We ran ωB97M-V/SMD//B3LYP-D4 on the first intermediate in the aqueous oxidation of the Si-Si bond of SiF3-SiH3 (a cluster model of silicon) by HO2⁻ (3 further explicit waters, etchant at 1 mol/L, multistep oxidation; at this point: adduct) and found that its intrinsic atomic orbital charge on the leaving Si is 0.26 e and its Si-O Wiberg bond order (new bond) is 0.70.